DFT results

compound & case & functional & remark & 1-sigma scatter of the Ga 2p core-electron binding energy shift (ΔCEBE) across 5 sites where the atom concerned is gallium [eV] \\
\hline
low-density amorphous structure of InGaZnO4 at 4.75 grams per cubic centimetre & metal with a share of the trapped electrons at interstitial H (charge -1; with two electrons trapped on metals) & LAK ΔSCF on r2SCAN geometries & not checked against measurements; a learned potential made the glass; some sites may ionize in a larger cell; most sites include a lasting rearrangement of the glass; most sites are probably less stable than at charge +1 & 0.24 \\